Computed values

Q: What does DFT-PBEsol give for diffusion of the pair of substitutional Sb and a vacancy on Si sites along the Σ3 (111)[1-10] symmetric tilt grain boundary in fluorite NiSi2 (remark: not checked against measurements)?
A: The segregation energy referenced to the identical defect in bulk NiSi2 (negative values favor segregation) is -0.41 eV.